Compound & Space group & Case & Method & Remark & Result \\
\hline
gas-phase reaction Al(EtCp)(CH3)2 → AlH(CH3)2 + cyclo[C(CHCH3)CHCHCHCH] & - & - & r2SCAN+rVV10//PBE0-D3(BJ) & the same calculation in ωB97M-V missed its lab check on main-group barriers; the saddle lies below the separated products; a bond opens before this saddle, over an unknown barrier & ΔH‡ at 298 K for one step 150.2 kJ mol⁻¹ \\
gaseous As(SH)3 & - & - & PBE0-D3(BJ) & - & As-S internuclear separation (center-ligand) 2.245 Å; IAO charge on the central As 0.47 e; QTAIM charge on the central As 0.90 e \\
Si-site Sn at the (110) twin boundary in NiSi (MnP structure type) & - & one solute atom per 0.68 nm² & PBEsol & not checked against measurements; the fracture surfaces are metastable & change in ideal work of separation per segregant atom, Rice-Wang thermodynamic model, segregant at its most favourable site on either fracture surface (negative if embrittling) -1.59 eV \\
clean surface of InGaZnO$_{4}$ in the amorphous phase & - & C atom (bonded to 3 H and C; 0.7 Å above the adsorbate-free surface's top heavy atom) of intact adsorbed AlEt3, coverage 0.86 per nm² & r2SCAN ΔSCF on r2SCAN+rVV10 geometries & its lab check passed, but had no case like this; one small patch, and a learned potential made the glass; at best metastable, as a reacted form is lower & C 1s binding energy (referenced to the vacuum level of the adsorbate-free surface, calibrated to one measured line) 290.99 eV \\
reaction SiFClI(g) + e⁻ → SiFI⁺(g) + Cl⁻(g) + e⁻ & - & - & PBE0-D3(BJ)//ωB97X-D3(BJ) & not checked against measurements & thermochemical threshold E$_{th}$(0 K) 8.80 eV \\
a-TiO$_{2}$ slab with 4.1 surface OH per nm² & - & bis(ethylcyclopentadienyl)ruthenium adsorbed on a full inhibitor layer of acetic acid (bound by AcOH + OH* → C2H3O2* + H2O; 4.1 per nm²), less one molecule per cell,, 1.46 nm² cell & optB88-vdW//r2SCAN+rVV10 & not checked against measurements; one patch of a glass that a learned potential made & adsorption energy for molecular (undissociated) adsorption, negative if favourable -1.39 eV \\
O interstitial in amorphous In-Ga-Zn-O (In:Ga:Zn = 4:2:3) & - & at a site where it rests at charge 0 as a peroxide ion, with O bonded to Ga at 1.89 Å, Zn at 2.09 Å, and O bonded to Ga at 2.05 Å, Zn at 2.25 Å, In at 2.40 Å & r²SCAN & a learned potential made the glass; not checked against measurements, and a related check on crystals missed; one site in one model & ε(0/2-) − E$_{v}$ 0.77 eV \\
gaseous InMe2(OCH2CF3) & - & name: dimethyl(2,2,2-trifluoroethoxo)indium & ωB97M-V//ωB97X-D3(BJ) & - & contribution of indium 5p atomic orbitals to the molecular orbital holding the excess electron in the relaxed anion 43 %; contribution of indium 5s atomic orbitals to the molecular orbital holding the excess electron in the relaxed anion 24 %; contribution of carbon 2p atomic orbitals to the molecular orbital holding the excess electron in the relaxed anion 12 %; contribution of hydrogen 1s atomic orbitals to the molecular orbital holding the excess electron in the relaxed anion 5 %; contribution of oxygen 2p atomic orbitals to the molecular orbital holding the excess electron in the relaxed anion 4 %; proportion of the additional electron's orbital in the relaxed negative ion not described by the free atoms' occupied shells 8 % \\
free-standing 2H-MoSe$_{2}$ ML with Re at one Mo site and an H atom adsorbed beside it & - & - & dielectric-dependent range-separated hybrid r2SCAN & - & preferred charge state when the Fermi level lies at the middle of the band gap 0.00 e; maximum stable defect charge q$_{max}$ 2 e; most negative stable charge state 0.00 e \\
the gas-phase reaction Hf(NHiPr)(NMe2)3 → Hf(NH2)(NMe2)3 + propene & - & - & transition-state theory on r2SCAN-D4//PBE0-D3(BJ) & not checked against measurements & log10 k∞ (s⁻¹) at 200 °C -17.5; log10 k∞ (s⁻¹) at 300 °C -12.1; log10 k∞ (s⁻¹) at 400 °C -8.3 \\
freestanding Hf$_{0.5}$Zr$_{0.5}$O$_{2}$ membrane with (111) faces and 5 cation layers, derived from the polar oIII polymorph (Pca2_1) & - & polar axis c, Hf and Zr in alternate planes, with 4 × (O replaced by NH) on each face per 45 Å² cell & r2SCAN+rVV10 & not checked against measurements & (d_1,2 − d$_{bulk}$)/d$_{bulk}$ for cation planes numbered from the +P face -1.6 %; (d_2,3 − d$_{bulk}$)/d$_{bulk}$ for cation planes numbered from the +P face 0.5 %; (d_3,4 − d$_{bulk}$)/d$_{bulk}$ for cation planes numbered from the +P face 0.8 %; (d_4,5 − d$_{bulk}$)/d$_{bulk}$ for cation planes numbered from the +P face -1.1 % \\
a-SiO$_{2}$ slab with 4.1 surface OH per nm² & - & pyrrole adsorbed, 1.45 nm² cell, gas at 10 Pa & transition-state theory on r2SCAN+rVV10 & not checked against measurements; one patch of a glass that a learned potential made; the reference surface relaxed to a lower form; the slab has a lower form & log10 θ$_{mol}$,eq (fractional, non-reactive) at 250 °C -4.2 \\
HF + GeH$_{2}$(OH)(SnH$_{3}$) → GeH$_{2}$F(OH) + SnH$_{4}$ (in water) & - & undissociated molecules at 1 mol/L in pure water, no explicit solvent & r2SCAN-D4/SMD//B3LYP-D4 & checked against only a few measurements; the continuum hydrates HF too weakly & change in Gibbs energy on reaction at 25 °C -38.5 kJ mol⁻¹ \\
thermal ALD of RuAl on Al-terminated RuAl(100) using RuF₅, Al(CH₃)₃ and H₂ in sequence & - & doses: 10 Pa for 2 s then 100 Pa for 10 s then 100 Pa for 10 s, with 5 s purges & a mean-field microkinetic model on optB88-vdW//rev-vdW-DF2 (worse than guessing on published processes) & this model missed its lab check; saturation is unsure, as dense layers rebuild the surface; no growth of RuAl; that may be false, as this functional puts deposition too far uphill; the amount may depend on the film's assumed reach; the co-reactant alone keeps depositing its own metal; the outcome rests on a by-product's vapour pressure, which is very unsure; a gap in growth may be false, as a full layer can jam in the model; the cycles swing, perhaps falsely, and their mean is taken & net Al deposition per ALD cycle at 400 °C 0.41 atoms/nm²; net Ru deposition per ALD cycle at 400 °C 0.12 atoms/nm² \\
wurtzite ZnO & - & N-Cu pair (N$_{O}$–Cu$_{Zn}$), charge 0, spin 1, about C1 symmetry, nucleus: Zn with 1 N at 1.96 Å and 3 O at 1.97 to 2.00 Å, 3.16 Å from the atom with the most spin & DD-PBE0 on HSE06 geometries & the isotropic part lacks core polarization & ⁶⁷Zn Fermi contact parameter a -10.2 MHz; ⁶⁷Zn anisotropic hyperfine constant b (A∥ = a + 2b) 1.09 MHz \\
aqueous half-reaction [WO(OH)2(H2O)3]⁺ + e⁻ ⇌ [W(OH)4(H2O)2] & - & - & ωB97M-V/SMD//B3LYP-D4 with no outer waters and a literature proton hydration energy & this method missed its lab check; the method's mean absolute error on like measurements is 0.49 V & standard reduction potential on the SHE scale -0.71 V \\
Re on W's site in free-standing monolayer WSi2N4 & - & - & HSE06 & depends on the cell's size; such values missed their lab check & ε(1+/0) − E$_{v}$ 1.95 eV; E$_{c}$ − ε(1+/0) 0.69 eV; vacuum-aligned ε(+1/0) -3.54 eV; ε(0/1-) − E$_{v}$ 2.75 eV; E$_{c}$ − ε(0/1-) -0.11 eV; vacuum-aligned ε(0/-1) -2.73 eV \\
fluorine substituting for oxygen in amorphous indium gallium zinc oxide (In:Ga:Zn = 2:2:1) & - & at an O site originally bonded to Ga at 1.83 Å, Ga at 1.99 Å, In at 2.14 Å, Fermi level at the conduction band minimum, against ½F2 and ½O2 & HISS & a learned potential made the glass; not checked against measurements; one site in one model & defect formation energy E^f[X^q] for q = +1 -0.65 eV; defect formation energy E^f[X^q] for q = -1 0.49 eV \\
tungstenite (WS$_{2}$) & P6$_{3}$/mmc, hexagonal & vanadium substituting for W, with the pure elements as reservoirs & r2SCAN+rVV10 with HSE06 band edges & not checked against measurements & formation energy ΔE$_{f}$ with the Fermi level at the center of the bandgap -0.85 eV; favoured charge state with the Fermi energy at the middle of the band gap -1 e \\
cyclo[C(C(CH)(CH$_{3}$))CHCHC(CH$_{2}$)CHCH]* → cyclo[C(C(C)(CH$_{3}$))CHCHC(CH$_{2}$)CHCH]* + H* on Ru(10$\bar{1}$1) & - & - & rev-vdW-DF2 & this method missed its lab check & E$_{TS}$ − E$_{IS}$, with the adsorbed reactant as initial state 0.42 eV \\
Ni diffusion along the Σ9 (114)[1-10] symmetric tilt grain boundary in bcc W & - & - & r²SCAN & this method missed its lab check; may depend on the cell's width & activation energy Q for diffusion parallel to [22$\bar{1}$], incl. any defect formation 4.49 eV; activation energy in the easiest direction minus the bulk value -3.16 eV; activation energy of the triple product sδD_gb minus that of bulk diffusion (easiest direction) -4.86 eV \\
bare Si(100) slab with p(2×2) dimer buckling & - & surface Si atom (bonded to 3 Si, and to N of the adsorbate; 0.4 Å below the adsorbate-free surface's top heavy atom; one of 2 alike) beside intact adsorbed N2O, coverage 0.85 per nm² & HSE06 ΔSCF on r2SCAN+rVV10 geometries & at best metastable, as a reacted form is lower & Si 2p3/2 binding energy (referenced to the vacuum level of the adsorbate-free surface, calibrated to one measured line) 104.57 eV; Si 2p3/2 core-level shift with respect to the substrate line 0.28 eV \\
TiN(111), with a full layer of NH in the places of the next N & - & aniline adsorbed, 0.93 nm² cell & r2SCAN+rVV10 & not checked against measurements & adsorption energy for molecular (undissociated) adsorption, negative if favourable -0.60 eV \\
Ce-alloyed polar Pca2₁ Hf$_{0.5}$Zr$_{0.5}$O$_{2}$ with Ce on 6.25% of cation sites & - & (001) film at 0% biaxial strain, one quasi-random Hf15Zr15Ce2O64 cell & r2SCAN+rVV10 & not checked against measurements & a 5.270 Å; lattice constant b 5.067 Å; unit-cell parameter c 5.092 Å \\
bare Cu(111) & - & reaction MoCl5 → MoCl5* (between the inhibitors) at a full inhibitor layer of butanethiol (bound by BuSH → C4H9S* + ½ H2; 6.1 per nm²), less one molecule per cell,, 1.48 nm² cell, gas at 10 Pa & transition-state theory on r2SCAN+rVV10 & not checked against measurements; each molecule is taken to wait as the bound ion; from a constrained structure, not a true saddle; the adsorbed precursor is ionized, so this holds only at about one per cell; the top may be a constrained point on the way into the layer; with estimated vibrations & log10 of the frequency factor for reaction of the adsorbed molecule in s⁻¹ at 400 °C 12.2; log10(k/s⁻¹) from the adsorbed state at 400 °C 9.9 \\
Sb on Ga's site in free-standing monolayer GaSe & - & - & rev-vdW-DF2 & a lower bound, as the guest's own compounds aren't counted; not checked against measurements & E$_{f}$(q = 0), Ga-rich, μ_Sb = μ(solid Sb) 2.21 eV; E$_{f}$(q = 0), Se-rich, μ_Sb = μ(solid Sb) 1.15 eV \\
thiophene adsorbed on bare monoclinic HfO2(-111) & - & coverage 0.76 per nm², intact & r2SCAN+rVV10 & - & slab deformation energy 0.15 eV; deformation energy of the adsorbate 0.02 eV; E$_{int}$ between the deformed adsorbate and surface -1.24 eV; E$_{c}$^nl contribution to E$_{ads}$ -0.44 eV \\
gas-phase dissociation PMe2(NHtBu) → PMe(NHtBu) + CH3 & - & - & B2GP-PLYP-D3(BJ)//ωB97X-D3(BJ) & not checked against measurements & bond dissociation energy (BDE) at 0 K 2.85 eV \\
two-atom system of uncharged Cu and Ge in free space & - & lowest electronic state found, classical scattering by the repulsive part of the potential, by centre-of-mass energy & scalar-relativistic r2SCAN & not checked against measurements & σ$_{MT}$(E = 100 eV) 3.55 Å²; σ$_{MT}$(E = 300 eV) 2.29 Å²; σ$_{MT}$(E = 1000 eV) 1.25 Å²; σ$_{MT}$(E = 3000 eV) 0.630 Å² \\
SiO$_{2}$/Si(001) (model 3) & - & Si atom (bonded to 1 O at 1.61 Å, 1 F at 1.62 Å and 2 Si at 2.30 to 2.31 Å; bonded to the added F; 2.6 Å into the Si from the interface) at a regular Si-Si bond with added 2 F (charge 0; 0.6 Å into the Si from the interface) in a stack & r2SCAN ΔSCF on HSE06 geometries & atoms' shifts narrowly missed their lab check; one small model of the interface; atoms move off their sites; the frozen core made Si's shifts 12% too large in test molecules & Si 2p binding energy shift with respect to the average in the interior of defect-free silicon 1.79 eV \\
Al on the Si site at the Σ11 (113)[1$\bar{1}$0] symmetric tilt grain boundary in fluorite CoSi$_{2}$ & - & one solute atom per 0.94 nm² & PBEsol & not checked against measurements; the fracture surfaces are metastable & Rice-Wang strengthening energy per solute atom (positive = strengthening, negative = embrittling), solute left at its as-cleaved site 0.35 eV \\
adsorbed H$_{2}$ on NiAl(110) (mixed Al/Ni termination, Al(CH$_{3}$) precoverage 7.5 nm⁻²) & - & 0.94 nm² cell & rev-vdW-DF2 & this method missed its lab check on clean surfaces & adsorption energy E$_{ads}$ (negative = bound) -0.06 eV; change in adsorption energy relative to the clean surface (positive = weaker binding) -0.02 eV \\